Formula & Space group & Case & Theory & Remark & Result \\
\hline
α-Al$_{2}$O$_{3}$ & - & Va$_{O}$-Ge$_{Al}$ & DFT-HSE06 & Ge_Al–v_O(-3) can rearrange into a lower defect; Ge_Al–v_O can rearrange into a lower defect & spin magnetic moment in the -3 charge state 0 μ_B \\
HfZrO$_{4}$ & Pc, monoclinic & point defect Al$_{Hf}$, ordered alloy & DFT-HSE06 & - & spin magnetic moment in the 0 charge state 1 μ_B; spin magnetic moment in the -1 charge state 0 μ_B \\
monoclinic HfO$_{2}$ & - & Li$_{i}$-Sc$_{Hf}$ & DFT-HSE06 & - & spin magnetic moment in the +1 charge state 1 μ_B; spin magnetic moment in the 0 charge state 0 μ_B \\
monoclinic ZrO$_{2}$ & - & Y$_{Zr}$-N$_{O}$ & DFT-HSE06 & N_O–Y_Zr(+6) has rearranged away from the named sites; the host may rearrange around N_O–Y_Zr(+6); N_O–Y_Zr(+6) may not be converged & spin magnetic moment in the +6 charge state 0 μ_B \\
diamond cubic Si & Fd-3m & Te on Si's site next to interstitial F & DFT-HSE06 & - & spin magnetic moment in the +1 charge state 0 μ_B; spin magnetic moment in the 0 charge state 1 μ_B \\
hexagonal La$_{2}$O$_{3}$ & - & Y$_{La}$-N$_{O}$ & DFT-HSE06 & the host may rearrange around N_O–Y_La(+4) & spin magnetic moment in the +4 charge state 1 μ_B \\
4H-SiC & P6$_{3}$mc, hexagonal & F$_{C}$-Be$_{Si}$ & DFT-HSE06 & - & spin magnetic moment in the +1 charge state 0 μ_B; spin magnetic moment in the -1 charge state 0 μ_B \\
monoclinic Ga$_{2}$O$_{3}$ & - & Va$_{Ga}$-Al$_{Ga}$ & DFT-HSE06 & Al_Ga–v_Ga(+1) can rearrange into a lower defect; Al_Ga–v_Ga can rearrange into a lower defect; another spin is within 0.1 eV & spin magnetic moment in the +1 charge state 2 μ_B \\